r²SCAN+U gives dimanganese trisulfate [R-3] a bulk modulus of 44 GPa.
r2SCAN gives NiRh7 [Fm-3m] a bulk modulus of 267 GPa.
r2SCAN predicts that V2MoMn3B4 [Amm2] has a bulk modulus of 229 GPa.
r2SCAN predicts that VNiAs [Pnma] has a bulk modulus of 153 GPa.
r2SCAN predicts that Ca2Au6Sb [P-3m1] has a bulk modulus of 86 GPa.
r2SCAN gives Sc2ZrSn [P4/mmm] a bulk modulus of 78 GPa.
r²SCAN+U gives V2O3 [P-1] a bulk modulus of 192 GPa. As measured, V2O3 (karelianite, corundum type, R-3c) has a bulk modulus of 175 GPa (300 K).
r2SCAN predicts that LaMg2In [F-43m] has a bulk modulus of 45 GPa.
r2SCAN predicts that YRh4Ga3 [R-3m] has a bulk modulus of 157 GPa.
r2SCAN predicts that BaCaAg2Au2 [P-3m1] has a bulk modulus of 53 GPa.
r2SCAN predicts that MnRh2Pt [P4/mmm] has a bulk modulus of 222 GPa.
r2SCAN gives SrAgZn2Sn [Imm2] a bulk modulus of 57 GPa.